Calculated properties

crystal & space group & system & functional & remark & result \\
\hline
Si & Fd3̄m, no. 227 & Pd interstitial at the (111) CTB, charge state 0 & r²SCAN (VASP) & - & Bader charge on Pd at the most stable fault site -0.6 e; d_min(Pd–Si) at the minimum-energy site in the fault 2.368 angstrom; Bader charge on Pd in the bulk-like region far from the fault -0.4 e; shortest nearest-neighbour distance d(Pd–Si) at a site remote from the fault 2.458 angstrom; ΔV_rel at a site remote from the fault plane 7.8 Å³ \\
RuAl & Pm3̄m, no. 221 & Pd substituting for Ru at the (112) antiphase boundary, fault vector 1/2[111̄], slid laterally off the ideal configuration & r2SCAN & - & palladium Bader net charge at the nearest site to the fault plane -1.38 e; d_NN(Pd), site closest to fault plane 2.559 angstrom; Bader charge on Pd in the bulk-like region far from the fault -1.58 e; distance between Pd and its closest neighboring atom, far from the fault 2.627 angstrom; ΔV_rel at a site remote from the fault plane 1.1 Å³ \\
one Pd atom on a free-standing pristine TaS₂ monolayer with the trigonal prismatic 1H structure & - & at its landing site & rev-vdW-DF2 & - & Bader charge on the Pd atom 0.24 e; μ_Pd (Hirshfeld) 0.00 Bohr magnetons; total magnetic moment 0 Bohr magnetons; minimum Pd–S distance 2.38 angstrom; minimum Pd–Ta distance 2.83 angstrom \\
TiN & Fm3̄m, no. 225 & vacancy-assisted Pd migration, substitutional on the N site, paired with V_N & r2SCAN & - & q_Bader(Pd) at the transition state -1.20 e; m_Pd at the TS 0.0 Bohr magnetons; saddle-point relaxation volume 20.0 Å³; shortest Pd–Ti separation in the transition-state geometry 2.31 angstrom; shortest Pd–N separation in the transition-state geometry 2.91 angstrom \\
Ir & Fm3̄m, no. 225 & Pd substituting for Ir at an intrinsic stacking fault (ISF) on (111) & r2SCAN & - & palladium Bader net charge at the nearest site to the fault plane 0.04 e; d_NN(Pd), site closest to fault plane 2.737 angstrom; Bader charge on Pd in the bulk-like region far from the fault 0.05 e; distance between Pd and its closest neighboring atom, far from the fault 2.74 angstrom; ΔV_rel at a site remote from the fault plane 0.5 Å³ \\
one Pd atom on free-standing monolayer 1H-MoTe2 with one Mo vacancy & - & where it lands & r²SCAN+rVV10 & - & Bader charge on the Pd atom -0.19 e; μ_Pd (Hirshfeld) 0.00 Bohr magnetons; total magnetic moment 2 Bohr magnetons; minimum Pd–Te distance 2.50 angstrom \\
Co & P6₃/mmc, no. 194 & cleavage along a (0001) plane doped with Pd at Co sites, 1 Pd per 4 primitive in-plane unit cells (planar density 4.78 × 10¹⁴ cm⁻²), electrically neutral cell, fracture plane between layers 1.98 Å apart, Pd inside the crystal before fracture & PBEsol & - & Bader charge on Pd -0.49 e; minimum Pd-Co distance 2.457 angstrom; magnetic moment on the Pd atom 0.38 Bohr magnetons; out-of-plane expansion at the sheet 0.11 angstrom \\
substitutional Pd on the Ta site in amorphous Ta₃₆Si₁₄N₅₀ & - & mean value over the sites sampled & r2SCAN & a learned potential made the glass & Bader charge on the Pd atom 0.08 e; atoms-in-molecules (AIM) volume of Pd 15.5 Å³; local magnetic moment of Pd 0.0 Bohr magnetons; NN distance around Pd 2.09 angstrom \\
interstitial Pd in amorphous TaN & - & optimized from starting points in the largest free-volume pockets, avg. over sites & r2SCAN & a learned potential made the glass & Bader partial charge of palladium at the transition state of the lowest-activation-energy hop -0.30 e; Bader volume of Pd at the transition state of the easiest hop 17.8 Å³; magnetic moment on Pd at the transition state for the lowest-energy-barrier hop 0.0 Bohr magnetons; Pd nearest-neighbor distance in the transition state of the easiest hop 2.12 angstrom \\
gaseous bis(hexafluoroacetylacetonato)palladium (Pd(hfac)2) & - & Pd atom (bonded to 4 O), free molecule & r²SCAN on r²SCAN+rVV10 geometries & - & Bader charge on Pd in the ground state 0.98 e; net Bader charge of the core-ionized palladium atom, core-hole charge included 1.12 e \\
single Pd adatom on freestanding single-layer h-BN with an B-centred tetravacancy (central B and its three neighbours removed) & - & at its landing site & r²SCAN+rVV10 & - & Bader charge on the Pd atom -0.29 e; μ_Pd (Hirshfeld) 0.00 Bohr magnetons; total magnetic moment 0 Bohr magnetons; minimum Pd–B distance 2.05 angstrom \\
interstitial Pd in amorphous Ta₂N & - & optimized from starting points in the largest free-volume pockets, avg. over sites & r2SCAN & a learned potential made the glass & Bader partial charge of palladium at the transition state of the lowest-activation-energy hop -1.18 e; Bader volume of Pd at the transition state of the easiest hop 20.3 Å³; magnetic moment on Pd at the transition state for the lowest-energy-barrier hop 0.0 Bohr magnetons; Pd nearest-neighbor distance in the transition state of the easiest hop 2.40 angstrom \\
NiSi & Pnma & Pd migration by the vacancy mechanism, on Si's site, paired with a vacancy of Si, axes b < a < c & r2SCAN & - & Q_Bader(Pd), lowest-energy state -0.37 e; Pd magnetic moment in the lowest-energy configuration 0.0 Bohr magnetons; ground-state relaxation volume -5.6 Å³; shortest Pd–Si interatomic distance in the most stable configuration 2.44 angstrom; shortest Pd–Ni interatomic distance in the most stable configuration 2.52 angstrom \\
single Pd atom on suspended single-layer 1T-ZrS₂ with one V_S in the top face & - & deposited from above, final relaxed position & r²SCAN+rVV10 & - & Bader charge on the Pd atom -0.74 e; μ_Pd (Hirshfeld) 0.00 Bohr magnetons; total magnetic moment 0 Bohr magnetons; minimum Pd–Zr distance 2.68 angstrom \\
free-standing monolayer 1H-MoS₂ with one Re_Mo substitutional defect and one adsorbed Pd atom & - & at its landing site & r²SCAN+rVV10 & - & Bader charge on the Pd atom 0.22 e; minimum Pd–S distance 2.31 angstrom; minimum Pd–Mo distance 2.79 angstrom \\
single Pd atom on suspended single-layer 1T-PtS₂ with one V_S in the top face & - & deposited from above, final relaxed position & r²SCAN+rVV10 & - & Bader charge on the Pd atom 0.14 e; μ_Pd (Hirshfeld) 0.00 Bohr magnetons; total magnetic moment 0 Bohr magnetons; minimum Pd–Pt distance 2.55 angstrom \\